Simulation summary

Crystal & Space group & Case & Functional & Remark & Result \\
\hline
ordered Zn₀.₇₅Hg₀.₂₅S₀.₇₅Se₀.₂₅ & Pm, No. 6 & - & r2SCAN+D4 & - & ΔHf -0.77 eV atom⁻¹ \\
NiCo₂Si₃P₆ & C2, No. 5 & (010) plane strained biaxially by +2.4% & HSE06 & doubtful & calculated direct gap Eg,dir 0.477 eV \\
Ga₂Al₃ZnCa₃ & P6̄2m, No. 189 & - & PBEsol & - & bulk elastic modulus 56 GPa \\
GaIn₂P₃ & P3m1, No. 156 & - & GW (G0W0@PBE) & - & calculated band-gap energy 1.10 eV \\